Compound; Space group; Theory; Result
Pd8InSb2; C2/m; r2SCAN meta-GGA; N(EF) with SOC 0.37 per eV per atom
Hf5N5Sc; C2/m; r2SCAN meta-GGA; "N(EF) with SOC 0.35 per eV per atom; E_coh (SOC) 7.09 eV atom⁻¹"
Ir2Zn; P-3m1; r2SCAN meta-GGA; "N(EF) with SOC 0.67 per eV per atom; E_coh (SOC) 4.84 eV atom⁻¹"
TiW; Amm2; r2SCAN meta-GGA; "N(EF) with SOC 0.96 per eV per atom; E_coh (SOC) 6.12 eV atom⁻¹"
Ta3GeB2; P63/mmc; r2SCAN meta-GGA; N(EF) with SOC 0.38 per eV per atom
RbNpO3; Pm-3m; r2SCAN meta-GGA; N(EF) with SOC 0.17 per eV per atom
NaPaTe2; R-3m; r2SCAN+rVV10; N(EF) with SOC 0.48 per eV per atom
As3P2TeY6; C2/m; r2SCAN meta-GGA; N(EF) with SOC 0.17 per eV per atom
B4Nb3Ta3; Amm2; r2SCAN meta-GGA; "N(EF) with SOC 0.25 per eV per atom; E_coh (SOC) 7.36 eV atom⁻¹"
N5Sr2W2; C2/m; r2SCAN meta-GGA; N(EF) with SOC 0.13 per eV per atom
AuCa2Zn3; Fmmm; r2SCAN meta-GGA; N(EF) with SOC 0.45 per eV per atom
TaCrMnGa; F-43m; r2SCAN meta-GGA; N(EF) with SOC 0.03 per eV per atom